Simulation summary

crystal  case  method  remark  areal density of N(film)–Pd(electrode) contacts [per nm²]  shortest N(film)–Pd(electrode) distance [angstrom]  ⟨d⟩ of N(film)–Pd(electrode) contacts [angstrom]  areal density of Al(film)–Pd(electrode) contacts [per nm²]  shortest Al(film)–Pd(electrode) distance [angstrom]  ⟨d⟩ of Al(film)–Pd(electrode) contacts [angstrom]
a shorted capacitor of wurtzite AlN (0001) between Pd(111) electrodes  8 cation planes thick, fcc Pd strained to fit the film, abrupt single-domain model, at the interface that the polarization points away from  r²SCAN+rVV10  not checked against measurements  12.0  2.13  2.14  28.0  2.71  2.95